Calculated properties

At the r2SCAN level, Sr2MgPd4In3 (space group P-4m2) shows an abs(CQ) for Mg of 5.55 MHz and a frequency of the uppermost Mg NQR line of 1.66 MHz.
At the r2SCAN level, Hf2 Mn1 Ru1 (space group P4/mmm, #123) shows an abs(CQ) for Mn of 1.59 MHz, a frequency of the uppermost Mn NQR line of 0.476 MHz, a Vzz at the Ru nucleus of 1.14 ×10²¹ V/m², a Ru quadrupolar asymmetry parameter ηQ of 0.00, an abs(CQ) for Ru of 12.6 MHz and a frequency of the uppermost Ru NQR line of 3.79 MHz.
According to r2SCAN, Ca2 Hf1 N4 Ti1 (space group P2/m, #10) has an abs(CQ) for Ti of 5.66 MHz and a frequency of the uppermost Ti NQR line of 1.11 MHz.
According to r2SCAN, B1 Cl1 Gd4 O7 (space group P21/c, #14) has an abs(CQ) for Cl of 5.87 MHz and a frequency of the uppermost Cl NQR line of 2.95 MHz.